Computed values

Experimentally, ZnFe2O4 (Fd-3m) has a smallest direct gap of 2.3 eV (spinel, optical) and a density of 5.4 g/cm³ (spinel, X-ray density). At the HSEsol level, spinel ZnFe2O4 shows a computed least direct gap of 2.85 eV, a density of 5.46 g/cm³ and an energy above competing phases of 4 meV/atom.
According to r2SCAN, Lu3Sb5O12 (space group I-43m) has a computed least direct gap of 3.59 eV.